formula  symmetry  case  method  remark  result
Cr8Ir  I4/mmm  +1.5% uniaxial deformation along [001]  MVS  -  D(E) averaged from about 0.2 eV below to about 0.2 eV above EF 0.994 states/eV per atom
C4Cl3CoO4Si  R3  pressurized to 1.5 GPa  r2SCAN+D3(BJ)  -  mean atomic volume 17 Å³/atom
ZrTiSe2H2Br2  R3m  biaxially strained by -2.25% in the (0001) plane, cell otherwise fixed  HSE06+D3  -  mean nearest-neighbour (NN) spacing 2.303 Å; shortest center-to-vertex distance in the Se coordination polyhedron 2.561 Å; d_max from Se to its first coordination shell 2.694 Å
Al6N2P3As  P3m1  biaxially strained by +2% in the (0001) plane, cell otherwise fixed  SCAN+rVV10  -  energy difference ΔE with respect to the unstrained lattice 9.981 meV per atom; ⟨σ∥⟩ (tension positive) 4.433 GPa
C9H6FNO3Se  P-1  -  r2SCAN+D3(BJ)  -  calculated minimum direct energy gap 3.143 eV
Ag3Zn2F7  I4/mmm  -  DFT-PBEsol  -  ΔHf -1.5 eV atom⁻¹
VRuNiPt  Pmmm  -  AM05  doubtful: it includes the strain energy of another functional's geometry  ΔHf -0.3 eV atom⁻¹
Ti3IrNi3Si5  R3m  +2% (0001) biaxial strain  TM  -  D(E) averaged from about 0.4 eV below to about 0.4 eV above EF 0.504 states/eV per atom